According to r2SCAN on r2SCAN+rVV10 geometries, a surface In atom (bonded to 4 O, and to Cl of the adsorbate; 1.3 Å below the adsorbate-free surface's top heavy atom) beside intact adsorbed TiCl4 on amorphous InGaZnO4 surface at a coverage of 6.9 OH per nm² (coverage 0.86 × 10¹⁴ cm⁻²) (remark: one small patch, and a learned potential made the glass; the surface is metastable, as it has a lower form; a bond of the surface opens) has a Bader charge of In (ground state) of 1.90 e and a Bader charge of In (with the core hole, counting its charge) of 2.31 e.

At the r2SCAN level, the (C_{O} + N_{O}) complex in bixbyite indium oxide (defect charge of +3) shows a Bader charge of In (one atom 4.2 Å from the defect's centre) of 1.81 e, a Bader charge of O (mean over 2 atoms 4.2 Å from the defect's centre) of -1.27 e and a Bader charge of O (one atom 4.3 Å from the defect's centre) of -1.26 e.